Calculated properties

formula  case  theory  d(Zn–O) for the 2 closest O atoms [Å]  stretching force constant between zinc and each of its 2 nearest oxygen atoms [eV/Å²]  3rd shortest Zn–O interatomic distance [Å]  Zn–O bond-stretching force constant k (3rd closest O atom) [eV/Å²]  shortest Zn–Be interatomic distance [Å]  Zn–Be stretching force constant for the nearest Be atom [eV/Å²]
wurtzite BeO  Zn_Be, net charge -2 e  DFT-PBEsol  1.97  7.8  2.05  5.5  2.13  6.6